## N occupying the oxygen site in amorphous 2:2:1 In-Ga-Zn oxide, oxygen position formerly bound to one gallium (1.89 Å) and two indium atoms (2.08, 2.09 Å)
HSE06 results
remark: a learned potential made the glass; not checked against measurements, and a related check on crystals missed; one site in one model
transition level above valence band (+1/-1): 2.03 eV

## decomposition of surface-bound NH3 to surface-bound NH2 and H on Mo(110) with 8.0 coadsorbed O atoms per nm², lateral cell area: 1.12 nm²
RPBE//rev-vdW-DF2 results
activation barrier from the adsorbed reactant: 1.13 eV
reverse activation barrier from the separately adsorbed products: 1.21 eV
energy of the transition state less that on the clean surface, both relative to the gas: 0.27 eV

## gas-phase reaction SiH3(NEtMe) → SiH3 + NEtMe
ωB97M-V//PBE0-D3(BJ) in PySCF results
remark: not checked against measurements
bond dissociation enthalpy at 298 K: 374.7 kJ/mol

## a-InGaZnO4 at a low density of 5.53 g/cm³, O atom (bonded to 2 In and 1 Ga; 3.04 Å from the defect) at interstitial H (charge -1; as H on metal; nearest metals Zn at 1.6 Å, Zn at 1.7 Å, In at 3.2 Å, In at 3.4 Å and Zn at 3.4 Å)
r2SCAN results
remark: not checked against measurements; a learned potential made the glass; usually not the lowest form at this charge; without the cell's charged background, about 0.2 eV higher per unit of positive charge; with the core hole its sign may differ
initial-state O 1s binding-energy shift (relative to its element's mean in the defect-free film): -0.36 eV
initial-state O 1s binding-energy shift (relative to the same atom without the defect): -0.04 eV

## pair of neutral N and Ge atoms in vacuum, pair energy minus the sum of the isolated-atom energies, lowest state found
scalar-relativistic MP2 results
remark: not checked against measurements
interaction energy (0.4 Å apart): 888.6 eV
interaction energy (0.45 Å apart): 626.5 eV
interaction energy (0.5 Å apart): 451.7 eV
interaction energy (0.6 Å apart): 250.3 eV
interaction energy (0.7 Å apart): 148.3 eV
interaction energy (0.8 Å apart): 90.22 eV

## Zr(MeCp)2Me(OMe) adsorbed on bare Cu(111), undissociated, 0.67 molecules/nm²
r2SCAN+rVV10 results
shortest bond from adsorbate C to surface Cu: 2.44 Å
largest change in Zr-C bond length on adsorption: 0.032 Å
largest change in C-H bond length on adsorption: 0.016 Å

## Ti at the coincidence interface of Rh(111) with β-Si3N4(0001), most stable interstitial site, one solute atom per 1.56 nm², matched at 25:3 surface cells, rotated by 30°, Si3N4 strained by 2% and 2%
r2SCAN results
remark: not checked against measurements; an idealized interface, with no sites tried inside the Si3N4
segregation energy from a substitutional site in bulk Rh (negative if bound): -0.24 eV

## clean Ru(0001) vs. SiOCH modelled as methylated a-SiO2 with 2.8 Si-CH3/nm² and 1.4 OH/nm², initial uptake of tricarbonyl(trimethylenemethane)ruthenium after the inhibitor thiophene (100 Pa; a layer with a one-molecule gap in each cell wherever it stays), P_prec = 10 Pa
transition-state theory on r2SCAN+rVV10 (no better than guessing on published processes) results
remark: this method missed its lab check on sticking probabilities; first steps on ideal surfaces, not a film's selectivity; one patch of a glass that a learned potential made; the limits are for a further step that takes 1 s or no time; the slab may have a lower form; this approach missed its lab check on selectivity; uptake on Ru(0001) is rough; uptake on SiOCH may be too low
lower limit of log10 of the uptake rate on Ru(0001) over that on SiOCH (250 °C): 9.7
lower limit of log10 of the uptake rate on Ru(0001) over that on SiOCH (350 °C): 8.5
upper limit of log10 of the uptake rate on Ru(0001) over that on SiOCH (250 °C): 11.1
upper limit of log10 of the uptake rate on Ru(0001) over that on SiOCH (350 °C): 11.8

## the reaction AlH(CH3)2Cl* + Rh(PF3)2* → Rh(CH3)(PF3)2* + AlH(CH3)Cl* on Al/Rh-terminated RhAl(110)
optB88-vdW//rev-vdW-DF2 results
remark: this method puts whole depositions too far uphill; a bond is so stretched that an adsorbate may be little more than its pieces
reaction energy (each species adsorbed separately): 0.37 eV

## β-Si3N4 [P63/m], Si on N's site next to a vacancy of N, charge -1, spin 1/2, on the N site with 3 Si at a mean 1.74 Å and the N site with 3 Si at a mean 1.74 Å, about C1 symmetry, nucleus: N with 3 Si at 1.73 to 1.74 Å, 6.03 Å from the atom with the most spin
r2SCAN on HSE06 geometries results
remark: this charge is never the stable one; in a test radical the isotropic part was over 25% off the all-electron value
isotropic ¹⁴N hyperfine coupling a: 8.32 MHz
axial ¹⁴N hyperfine coupling b (A∥ = a + 2b): 0.77 MHz

## gas-phase dissociation 1,3-C4H6 → CH2CHCCH2 + H, parent molecule: 1,3-butadiene
PBE0-D3(BJ)//ωB97X-D3(BJ) results
remark: not checked against measurements
bond dissociation energy at 0 K: 4.03 eV

## surface-hydroxylated (0001) α-Al2O3 (areal density of bridging OH = 15.3 nm⁻²), F atom (bonded to Hf; accepting an H bond from O; one of 3 alike) of intact adsorbed HfF4, surface coverage 0.73 nm⁻²
HSE06 ΔSCF on r2SCAN+rVV10 geometries results
remark: not checked against measurements
core-level F 1s binding-energy shift (relative to F bonded to Hf in gaseous HfF4): -4.47 eV

## beta-tungsten monoboride [Cmcm, No. 63]
RPBE + Boltzmann transport results
remark: the same calculation in r2SCAN missed its lab check
phonon-limited resistivity at 673 K (along a): 45.4 μΩ cm
phonon-limited resistivity at 673 K (along b): 34.7 μΩ cm
phonon-limited resistivity at 673 K (along c): 31.9 μΩ cm
phonon-limited resistivity at 673 K (averaged over directions): 36.5 μΩ cm

## the reaction CH2NCC* → CH2* + CCN* on Ni/Si-terminated NiSi(111)
harmonic transition-state theory on r2SCAN+rVV10//rev-vdW-DF2 results
remark: the same calculation in rev-vdW-DF2 missed its lab check on barriers
log10 of the forward rate constant in s⁻¹ (200 °C): -0.8
log10 of the forward rate constant in s⁻¹ (300 °C): 1.9
log10 of the forward rate constant in s⁻¹ (400 °C): 3.8
log10 of the backward rate constant in s⁻¹ (300 °C, per site at unit coverages): -7.2

## amorphous gallium zinc oxide (Ga:Zn = 1:1 in atomic ratio) with interstitial hydrogen
HSE06 + transition-state theory with r2SCAN prefactors results
remark: a learned potential made the glass; the activation energy is too high, to judge by measurements
standard deviation over samples of the activation energy of the defect's diffusivity (charge +1, 100 to 400 °C): 0.13 eV

## S adatom on a bare RuAl(110) slab, coverage of 1.00 nm⁻²
r2SCAN+rVV10 results
net Bader charge on the adsorbate: -0.79 e
work function change on adsorption: 0.12 eV
magnitude of the adsorbate's Hirshfeld spin moment: 0.00 μB

## amorphous HfO2 with 6.7 OH per nm², inhibitor layer of acetylacetone (enol) (bound by Hacac + OH* → C5H7O2* + H2O), 1.19 nm² cell
rev-vdW-DF2//r2SCAN+rVV10 results
remark: r2SCAN+rVV10 missed its lab check on layers' densities and losses; one patch of a glass that a learned potential made
reaction energy per added molecule (from 0 to 0.8 per nm²): -0.59 eV
reaction energy per added molecule (from 0.8 to 1.7 per nm²): -0.43 eV
reaction energy per added molecule (from 1.7 to 2.5 per nm²): -0.48 eV
reaction energy per added molecule (from 2.5 to 3.3 per nm²): -0.13 eV
reaction energy per added molecule (from 3.3 to 4.2 per nm²): 0.74 eV

## zincblende gallium arsenide [F-43m, No. 216], P at an interstitial site (P_i), charge +1, defect conc. 1E20 cm-3, w/o free-carrier scattering
HSE06 (partly with r2SCAN force constants) + T-matrix and Boltzmann transport results
remark: the same calculation in r2SCAN missed its lab check on dopants that give free carriers; the defect's scattering is probably a little low; from a small supercell, whose images affect the defect strongly
mean phonon-defect scattering rate (0.5 THz): 0.41 ns⁻¹
mean phonon-defect scattering rate (1 THz): 18 ns⁻¹
mean phonon-defect scattering rate (1.5 THz): 95 ns⁻¹
mean phonon-defect scattering rate (2 THz): 78 ns⁻¹
mean phonon-defect scattering rate (3 THz): 68 ns⁻¹
mean phonon-defect scattering rate (4 THz): 46 ns⁻¹

## Li atom dissolved interstitially in amorphous Si4O5N2, q = +1, average of the lowest-energy sites of the cells
r2SCAN results
remark: this method missed its lab check; a learned potential made the glass
distance from Li to its nearest atom: 2.00 Å

## sinoite (disilicon dinitride oxide), substitutional Zn on the Si site (ZnSi), charge 0, spin 1, about C1 symmetry, nucleus: O with 2 Si at 1.61 to 1.64 Å, 2.66 Å from the atom with the most spin
HSE06 results
net p spin on the atom (in its PAW sphere): 0.017 electrons

## amorphous form of In2O3, O atom (bonded to 4 In at 2.17 to 2.27 Å), non-defective cell, melt-quench realization 1
LAK on r2SCAN geometries results
remark: such values missed their lab check; a learned potential made the glass
quadrupole coupling C_Q of ¹⁷O: 3.69 MHz

## amorphous In-Ga-Zn oxide (In:Ga:Zn = 1:2:1), O atom (bonded to 3 In and 1 Zn; 2.78 Å from the defect) at interstitial H (charge -1; as a hydroxyl; nearest metals In at 2.5 Å, In at 2.6 Å, In at 2.6 Å, Ga at 2.9 Å and In at 3.0 Å)
HSE06 on r2SCAN geometries results
remark: such values missed their lab check; a learned potential made the glass; it may ionize in a larger cell; metals trap two of the electrons, and in HSE06 such forms are almost never as stable as charge +1; includes a lasting rearrangement of the glass
quadrupole coupling C_Q of ¹⁷O: 2.23 MHz

## AgCa [Cmcm, No. 63], r²SCAN meta-GGA geometry, axes labelled b, c, a from longest to shortest
HSE06 results
ballistic conductance per area (across the (111) plane): 0.572 ×10¹⁵ S/m²

## a (001) superlattice of rutile TiO2 and HfO2, 1 and 1 cation planes in turn, stress-free, space group Cmm2, the ideal rutile cell's axes a ≤ b
r2SCAN+rVV10 results
remark: not checked against measurements; from finite fields, so perhaps 2-3% low
optical permittivity along a: 4.96
optical permittivity along b: 4.96
optical permittivity along c: 5.37